Crystal	Space group	Method	Calculated energy gap [eV]
potassium hexafluororhenate(IV)	P3̄m1	GW (G0W0 from r2SCAN)	6.06